Simulation summary

According to r²SCAN, Pb2Ru2O7 [P2/c, monoclinic] has a calculated density of 6.53 g cm⁻³, an energy relative to competing phases of 114 meV atom⁻¹ and a cohesive energy per atom of 4.56 eV/atom.
At the PBE level, Nb2VPt [Ama2, orthorhombic] shows a calculated density of 10.95 g cm⁻³, an energy relative to competing phases of 35 meV atom⁻¹, a cohesive energy per atom of 6.61 eV/atom and a total DOS at the Fermi energy of 1.39 per eV per atom.